DFT-r2SCAN run on AgCuAl2Te4 in I-42m finished: directionally averaged hole effective mass (harmonic mean) = 0.289 m_0
optB88-vdW run on MgCdTi2N4 in Pc finished: directionally averaged hole effective mass (harmonic mean) = 1.019 m_0
mBJ run on Rh4P4Se3S in R3 finished: directionally averaged hole effective mass (harmonic mean) = 0.409 m_0, median energy of optical transitions = 3.645 eV
optPBE-vdW run on Mg2Sc2MnS6 in C2/m (remark: doubtful) finished: directionally averaged hole effective mass (harmonic mean) = 1.462 m_0
r2SCAN+D3(BJ) run on AgAlSiTe4 in I-4 (remark: doubtful) finished: directionally averaged hole effective mass (harmonic mean) = 0.340 m_0
DFT-PBEsol run on Zn2GeSiAs4 in I-4 finished: directionally averaged hole effective mass (harmonic mean) = 0.110 m_0, shear modulus (VRH average) = 41.91 GPa, E_Hill = 105.2 GPa, c11 = 110.5 GPa, c12 = 51.73 GPa, c13 = 52.91 GPa
DFT-PBEsol run on CsClF6 in R-3 (remark: doubtful) finished: directionally averaged hole effective mass (harmonic mean) = 4.214 m_0
vdW-DF-C09 run on Sn2InSbTe5 in Cmc2_1, two-dimensional structure, thickness of 2 layers finished: directionally averaged hole effective mass (harmonic mean) = 0.361 m_0
DFT-PBEsol run on Ag2ZnSiS2Se2 in P1 finished: directionally averaged hole effective mass (harmonic mean) = 0.984 m_0
DFT-r2SCAN run on AcCdAsO in P4/nmm finished: directionally averaged hole effective mass (harmonic mean) = 0.313 m_0
DFT-r2SCAN run on AlGaTe5 in I-4 finished: directionally averaged hole effective mass (harmonic mean) = 0.455 m_0, shear modulus (VRH average) = 17.85 GPa, E_Hill = 40.53 GPa, enthalpy of mixing ΔH_mix from the I4/m end members Ga2Te5 and Al2Te5 = 1.296 meV/atom, VRH Poisson's ratio = 0.135, isotropic aggregate VP = 2.829 km s⁻¹
r2SCAN+D3(BJ) run on Bi5SbTe9 in Cm finished: directionally averaged hole effective mass (harmonic mean) = 0.187 m_0